Crystal & System & Functional & Remark & Result \\
\hline
amorphous SiO2 with a surface OH concentration of 4.1 per nm² & reaction O-H* + O-W(NtBu)2(NMe2)* → (O)2W(NtBu)2* + HNMe2 (later ligand exchange; following O-H* + W(NtBu)2(NMe2)2 → O-W(NtBu)2(NMe2)* + HNMe2; the grafted W is bonded to one O of the surface), 1.45 nm² cell & RPBE//r2SCAN+rVV10 & not checked against measurements; may be largely strain; one patch of a glass that a learned potential made & reaction energy including product desorption 0.25 eV; E_rxn, adsorbed final state, no desorption 0.47 eV; ΔE_des of the gaseous product -0.23 eV \\
reaction Al(C2H5)(dmap)* → Al(C2H5)* + dmap* on Al/Ni-terminated NiAl(110) & dmap: 1-dimethylamino-2-propoxide & RPBE//rev-vdW-DF2 & this method puts whole depositions too far uphill & reaction energy with each species adsorbed separately 0.88 eV \\
surface decomposition of AlH3* to AlH2* + H* on the Al termination of Al3Ta(110) & - & rev-vdW-DF2 & this method puts whole depositions too far uphill & reaction energy with each species adsorbed separately 0.69 eV \\
H12Si108 model of a-Si:H with 10% H & reaction Si-Si + H2O → Si-OH + H-Si of one molecule with one Si-Si bond, mean over 3 typical bonds & rev-vdW-DF2 on r2SCAN+rVV10 geometries & the same calculation in r2SCAN+rVV10 missed its lab check on reaction energies; a learned potential made the glass; some cells of the glass have a lower form; many such bonds gave no path & energy of the product minus that of the free molecule plus the empty glass 0.72 eV \\